1. LiNbO3-type SnMgO3: r2SCAN meta-GGA (remark: without LO-TO splitting) highest Γ-point phonon frequency 699 cm⁻¹
2. BaAgSeF in P4/nmm: r²SCAN+rVV10 mass density 6.48 g cm⁻³, energy relative to competing phases -64 meV atom⁻¹, E_coh per atom 4.55 eV/atom
3. Mg2C in Fm-3m, start: r²SCAN: G₀W₀@r²SCAN lowest direct r2SCAN+G0W0 bandgap 2.53 eV, smallest vertical gap minus band gap by single-shot GW on r2SCAN orbitals 0.88 eV
4. HfZnN2(11-20) slab in P3m1, no. 156: HSE06, as a correction to r²SCAN+rVV10 (remark: a learned potential puts a cut that couldn't be used 0.16 J/m² lower) ionisation potential at the HSE06 level 4.66 eV, depth of the HSE06 conduction band edge below the vacuum level at the most stable surface 1.29 eV
5. CoMn2Ti2S8 in C2/m: r2SCAN meta-GGA shear elastic modulus 36 GPa, modulus of elasticity in tension 91 GPa
6. Sn4Na2O9 in P-3c1, no. 165: DD-RSH-CAM with spin-orbit coupling calculated smallest vertical gap relative to the band gap Eg, both from DD-RSH-CAM 0.00 eV
7. NbNaO3 in Pna2_1, no. 33: G0W0 with spin-orbit coupling calculated energy band gap 4.13 eV [observed: NbNaO3 (perovskite, Pbcm): band gap 3.3 eV]
8. ErZrN2 in R-3m: r2SCAN meta-GGA K0 226 GPa